Computed values

crystal; symmetry; functional; remark; excess enthalpy over a mechanical mixture of P3m1 GaAlSb2 and P3m1 GaAlAs2 [meV per atom]
ordered Ga0.5Al0.5Sb0.25As0.75; P3m1; DFT (PBE); doubtful: it includes the strain energy of another functional's geometry; 16.68